Calculated properties

Task: estimate the r²SCAN-D4//rev-vdW-DF2 result for gaseous RhC22H38N4 in the saturated vapor over solid Rh2(C11H19N2)4 (C11H19N2 has SMILES CC(C)(C)c1cc(C(C)(C)C)[n-]n1) (molecular crystal, space group C2/c, 2 formula units per primitive cell) (remark: the same calculation in rev-vdW-DF2 missed its lab check on differences between like compounds; melting and decomposition are ignored; this method overstates metal-organics' vapor pressures, on average over tenfold).
Answer: vapour-phase mole fraction at the temperature where the vapour pressure reaches 1 Torr 5.3e-13

Task: estimate the r²SCAN+rVV10//rev-vdW-DF2 result for gaseous Al2(C17H32N3)2(OMe)2(Me)2 in the saturated vapor over solid Al2(C17H32N3)2(OMe)2(Me)2 (C17H32N3 has SMILES CCN(CC)C(=NC1CCCCC1)[N-]C1CCCCC1) (molecular crystal, space group C2/c, 2 formula units per primitive cell) (remark: the same calculation in rev-vdW-DF2 missed its lab check on differences between like compounds; melting and decomposition are ignored).
Answer: vapour-phase mole fraction at the temperature where the vapour pressure reaches 1 Torr 0.011